Calculated properties

RPBE//r²SCAN+rVV10 predicts that the removal of one surface atom as ZnF2(g) on initially bare amorphous InGaZnO4, after adsorbing 12.0 HF per nm² (1.16 nm² cell) (remark: not checked against measurements; a rebuilt layer, which a real surface needn't reach; an upper bound; one patch of a glass that a learned potential made) has a removal energy at the easiest site found, with any ligands taken from the surface of 1.24 eV. rev-vdW-DF2//r²SCAN+rVV10 predicts that the removal of one surface atom as AlH(g) on Al(111) slab, initially bare, with H surface coverage of 21.8 atoms per square nanometre (surface unit cell of 0.83 nm²) (remark: not checked against measurements; a rebuilt layer, which a real surface needn't reach; an upper bound) has a removal energy at the easiest site found, with any ligands taken from the surface of 3.12 eV. HSE06//r²SCAN+rVV10 predicts that the removal of one surface atom as SiBr4(g) on Si(110), H-capped at every top Si atom, with Br in place of 9.6 H per nm² (surface unit cell of 1.25 nm²) (remark: not checked against measurements; a rebuilt layer, which a real surface needn't reach; an upper bound) has a removal energy at the easiest site found, with any ligands taken from the surface of 3.25 eV. rev-vdW-DF2//r²SCAN+rVV10 gives the removal of one surface atom as NH3(g) on AlN(10-10), with one OH on each top Al and one H on each top N, after adsorbing 1.1 HCl per nm² (surface unit cell of 0.93 nm²) (remark: not checked against measurements; an upper bound; the starting surface has a lower form) a removal energy at the easiest site found, with any ligands taken from the surface of -0.34 eV.